{"formula": "trigonal CGaHfTa", "sg": "P-3m1", "case": "+1% biaxial strain in the (11-20) plane", "xc": "r²SCAN+SOC", "mean atomic volume [Å3/atom]": 15.3}
{"formula": "monoclinic AlCaNi3Zn", "sg": "P2/m", "case": "-1.5% uniaxial strain along [100]", "xc": "LDA", "mean atomic volume [Å3/atom]": 13.9}
{"formula": "tetragonal PdRh3Y4", "sg": "P4/mmm", "xc": "r2SCAN", "mean atomic volume [Å3/atom]": 20.3}
{"formula": "WSTe", "sg": "R3m", "case": "at 2 GPa", "xc": "r²SCAN+rVV10", "mean atomic volume [Å3/atom]": 20.8}